Calculated properties

## MoO4²⁻ ion in water solution, T-4 geometry, singlet spin state
ωB97M-V/SMD//B3LYP-D4 with no outer waters results
Wiberg bond order from Mo to oxo: 1.31